DFT results

Calculations on Al₃BN₄ (P4̄3m, cubic) (at 3 GPa) with PET-OMAD-S (machine-learned potential) yield a cell volume per atom of 9.1 Å3/atom. Calculations on IrNiCu2 (Pmm2) with BLYP yield a N(E) within ~0.2 eV of EF of 1.315 states/eV per atom and a Fermi velocity averaged over the Fermi surface of 2.212 10⁵ m/s. With DFT (LDA), we obtain for MgNiGa (I4mm, tetragonal) a N(E) within ~0.2 eV of EF of 0.362 states/eV per atom and a Fermi velocity averaged over the Fermi surface of 6.127 10⁵ m/s. With DFT-PBEsol, we obtain for Rh2In2Sn (P-3m1) (+1.5% biaxial strain in the (0001) plane) a N(E) within ~0.2 eV of EF of 0.461 states/eV per atom, an E_strained − E_unstrained of 6.403 meV per atom and an average in-plane stress (tensile positive) of 3.549 GPa. Calculations on Hf₂NbAg (P4/mmm, tetragonal) with rev-vdW-DF2 yield a cell volume per atom of 19.4 Å3/atom. Calculations on LiSb₃O₄Br₂ (Amm2, orthorhombic) with SevenNet-l3i5+D3(BJ) (machine-learned potential) yield a Hill-averaged shear modulus GH of 25.81 GPa, a Hill Young's modulus EH of 66.89 GPa, a ν (Hill average) of 0.296, a polycrystalline longitudinal sound velocity of 3.927 km/s, an isotropic aggregate VS of 2.115 km/s and an elastic Debye temperature θD of 272.6 K. Calculations on In₄BNP₄ (R3m, rhombohedral) with HISS yield a computed band-gap energy of 0.41 eV. Calculations on Hf₂NiGa₃ (R3̄m, rhombohedral) with DFT-PBEsol yield a minimum optical phonon frequency ω_min at the Γ point (imaginary modes negative) of 88.41 cm^-1. Calculations on Mg2ZrO4 (Imma) with DFT-HSE06 yield a computed band-gap energy of 5.51 eV. With MS1, we obtain for Mg₄SnGeO₈ (F4̄3m, cubic) a hole conductivity effective mass (directional harmonic mean) of 0.874 m0. With DFT-HSE06, we obtain for RbNaAg₂Se₂ (P3̄m1, trigonal) a cell volume per atom of 26.1 Å3/atom. With DFT-r2SCAN, we obtain for Ba₄GeP (P4/mmm, tetragonal) (+5.4% shear, axes [110] and [001]) a minimum optical phonon frequency ω_min at the Γ point (imaginary modes negative) of 33.01 cm^-1. With r2SCAN+rVV10, we obtain for Tl4SSe (C2/m) a cell volume per atom of 30.7 Å3/atom. With optB88-vdW, we obtain for Sn₃TeS₃Se₂ (P3m1, trigonal) a heat of formation of -0.32 eV/atom. With DFT-r2SCAN, we obtain for ordered GaP₀.₇₅As₀.₂₅ (Amm2, orthorhombic) (remark: without LO-TO splitting) a highest optical phonon frequency at Γ of 363 cm^-1. Calculations on Al₄P₂AsSb (R3m, rhombohedral) (at 2 GPa) with DFT-HSE06 yield a computed Eg^dir of 1.459 eV. With QSGW, we obtain for TiRuAl2 (F-43m) a computed Eg^dir of 0.810 eV. Calculations on HfFeIrIn (F4̄3m, cubic) (under biaxial strain of +2.4% in the (110) plane) with vdW-DF yield a cell volume per atom of 17.4 Å3/atom. With DFT-r2SCAN, we obtain for FeNi₃Al₄ (P4/mmm, tetragonal) (under biaxial strain of -2.4% in the (100) plane) a minimum optical phonon frequency ω_min at the Γ point (imaginary modes negative) of 130.4 cm^-1. With DFT (LDA), we obtain for AlB2-type VB₂ (P6/mmm, hexagonal) (+3% [0001] uniaxial strain, lateral dimensions fixed) a minimum optical phonon frequency ω_min at the Γ point (imaginary modes negative) of 470.5 cm^-1. With HISS, we obtain for VWGe4 (C2/m) a cell volume per atom of 14.3 Å3/atom. Calculations on K₂Na₂SnO₄ (C2/m, monoclinic) with DFT-PBEsol (remark: doubtful) yield an ε∞ (isotropic average) of 3.495 and a direction-averaged n(0) of 1.869. Calculations on ordered Mo₀.₂₅W₀.₇₅O₂ (Pm3̄m, cubic) with SevenNet-l3i5 (machine-learned potential) yield a B0 of 312 GPa. With HSE12, we obtain for YAgSe₂ (C2/m, monoclinic) (under biaxial strain of +0.5% in the (010) plane) a computed Eg^dir of 2.977 eV.